formula, symmetry, method, volume [Å³/atom]
Cs2AgGaCl6, No. 164, PBE, 32
CdHgTe2, No. 8, MACE-MPA-0 (machine-learned potential), 37
FePtNi6, No. 225, PBEsol, 11
Cd2Sn4S3Se3, P2/m, PBE, 26